Task: estimate the LDA result for Cu-site Mg in CuLaSrTe3 (Cmcm, #63) (1 of 6 replaced).
Answer: computed largest energy gap near the Fermi level 0.852 eV and computed electronic gap between occupied and empty levels 0.000 eV

Q: What does LDA give for the (010) surface of ZnCd2PbSe4 (Cm, #8) (d_slab = 10.6 Å)?
A: The electron affinity χ is 4.24 eV.

Q: What does HSE06 give for Zr2InAl (Pmmm)?
A: The computed band gap is 0.00 eV.

Q: What does r2SCAN give for Al-site W (4-fold site) in brownmillerite-type C2A (1 of 8 replaced) (remark: doubtful)?
A: The computed largest energy gap near the Fermi level is 1.531 eV.

Task: estimate the r2SCAN+D3(BJ) result for the neutral S vacancy (site 7 of 7) in Mo3TiS7Se (Pm, #6) (supercell of 24 atoms).
Answer: N(E) within ~0.4 eV of EF 0.366 states/eV per atom

Task: estimate the HSE06 result for the (11-20) surface of AuCoO2 (R-3m) (7.2 Å film).
Answer: IP 4.83 eV

Q: What does HISS give for the (10-10) surface of SnPbS2 (P-3m1, #164) (d_slab = 11.9 Å) (remark: doubtful: it includes the strain energy of another functional's geometry)?
A: The specific surface energy is 0.11 J/m².

Q: What does rev-vdW-DF2 give for the (100) surface of PdYAs (Pnma, #62) (d_slab = 10.4 Å) (remark: doubtful: it includes the strain energy of another functional's geometry)?
A: The specific surface energy is 1.60 J/m².

Task: estimate the r2SCAN result for Si-site vanadium in Co3Si (P63/mmc, #194) (1 of 6 replaced).
Answer: N(E) within ~0.4 eV of EF 1.054 states/eV per atom

Q: What does HSEsol give for the (100) surface of Zn2AgPt2 (P4/mbm, #127) (d_slab = 11.0 Å)?
A: The computed band gap is 0.00 eV.

Task: estimate the r2SCAN+rVV10 result for Ni9Nb5Ti (Cm, #8).
Answer: N(E) within ~0.4 eV of EF 0.918 states/eV per atom and mixing energy relative to Ti2Ni3 and Nb2Ni3 in the C2/m structure 1.128 meV per atom

Q: What does rev-vdW-DF2 give for TaHfTiSe6 (P3m1, #156)?
A: The N(E) within ~0.4 eV of EF is 0.356 states/eV per atom.

Task: estimate the HSE06 result for the (11-20) surface of Nb4C2SiGe (P-6m2) (6.4 Å film).
Answer: computed band gap 0.00 eV

Q: What does r2SCAN give for the (010) surface of InGa4NAs4 (Cm) (7.8 Å film)?
A: The average distance from each atom to its closest neighbor is 2.246 Å, the z_max − z_min of the slab's atomic positions is 6.849 Å and the minimum interatomic distance is 1.875 Å.

Task: estimate the r2SCAN result for Ti-site Co (15-fold site) in Mn5Si3-type pentatitanium trisilicide (1 of 20 replaced).
Answer: unit-cell edge length a 7.427 Å, cell parameter along the c axis 5.103 Å, mean dopant–neighbour distance over the 15 closest atoms 2.954 Å and relative change in volume per atom -1.245 %

Q: What does r2SCAN give for a neutral In vacancy (next to 6 In) in CaPdIn4 (P21/m) (24-atom cell, from the pure elements)?
A: The energy of formation is 1.06 eV.

Task: estimate the BEEF-vdW result for Ti-site Zr (site 1 of 5) in Ta3Ti5N4 (P4mm, #99) (1 of 20 replaced).
Answer: substitution energy E_sub 0.61 eV

Q: What does PBEsol give for the (110) surface of TiCoNiCu (P4mm) (4.2 Å film) (remark: doubtful)?
A: The spin polarization around the Fermi energy is -22.10 % and the maximum local spin moment is 0.279 Bohr magnetons.

Task: estimate the r2SCAN result for TaWAu (P4/nmm).
Answer: unit-cell edge length a 3.307 Å, cell parameter along the c axis 9.266 Å, density ρ 18.41 g/cm3, average distance from each atom to its closest neighbor 2.789 Å and minimum interatomic distance 2.787 Å

Q: What does r2SCAN give for a (110) slab of In3PdSc4 (roughly 9 angstroms thick, using the ordered phase's crystallographic axes, outermost indium atoms replaced by gallium)?
A: The N(E) within ~0.2 eV of EF is 0.726 states/eV per atom.

Q: What does r2SCAN give for a neutral native Zr interstitial in ZrSi2C3 (Pmm2, #25) (24-atom cell, chemical potentials of the pure elements)?
A: The energy of formation is 2.32 eV.

Q: What does GAM give for Ca6S2OCl6 (P-31m, #162) (remark: doubtful: it includes the strain energy of another functional's geometry)?
A: The mixing energy relative to Ca2SCl2 and Ca2OCl2 in the P-3m1 structure is 27.88 meV per atom.

Task: estimate the r2SCAN+SOC result for neutral antisite Au on the Sn sublattice (site 3 of 4) in Sn8CuAu7 (P-3m1, #164) (48-atom cell, chemical potentials of the pure elements) (remark: doubtful: it includes the strain energy of another functional's geometry).
Answer: energy of formation 0.41 eV

Q: What does HSE06 give for Co-site Pt in Co3V (Pm-3m, #221) (1 of 24 replaced)?
A: The substitution energy E_sub is -0.94 eV.

Task: estimate the PET-OMAD-S (machine-learned potential) result for neutral antisite Ti on the Ta sublattice (next to 1 Ti and 7 W) in W5Ta6Ti (Immm, #71) (24-atom cell, chemical potentials of the pure elements).
Answer: energy of formation 0.25 eV

Task: estimate the HISS result for a (10-10) slab of Sn3NiPt2La3 (roughly 13 angstroms thick, using the ordered phase's crystallographic axes, outermost lanthanum atoms replaced by lutetium).
Answer: N(E) within ~0.2 eV of EF 0.390 states/eV per atom

Task: estimate the PBEsol result for the neutral Ti vacancy in TaTiO4 (P21/c, #14) (supercell of 36 atoms).
Answer: N(E) within ~0.4 eV of EF 0.383 states/eV per atom, spin polarization around the Fermi energy 19.54 %, net spin magnetization integrated over the cell 1.448 Bohr magnetons and maximum local spin moment 0.354 Bohr magnetons

Q: What does r2SCAN give for Ni3PtSi4 (P21/m, #11)?
A: The minimum interatomic distance is 2.222 Å.

Q: What does PBEsol give for ZnPt3V2 (P4/mmm, #123)?
A: The elastic stiffness constant C33 is 356.9 GPa, the elastic stiffness constant C44 is 126.5 GPa, the Voigt-Reuss-Hill Poisson ratio ν_VRH is 0.284, the longitudinal acoustic velocity (polycrystalline average) is 5.173 km s⁻¹, the vt (polycrystal) is 2.839 km s⁻¹ and the θD from elastic constants is 392.3 K.

Task: estimate the r2SCAN result for Ni-site Au in Al6Cu3Ni2Co (Cmmm, #65) (1 of 4 replaced) (remark: doubtful).
Answer: substitution energy E_sub 1.10 eV

Q: What does LDA give for PbHgTe2 (P4/mmm, #123)?
A: The average volume per atom is 29.4 Å³/atom.

Task: estimate the PET-MAD-S 1.6 (machine-learned potential) result for the (100) surface of CuScB (Cmcm, #63) (d_slab = 6.8 Å).
Answer: specific surface energy 2.33 J/m²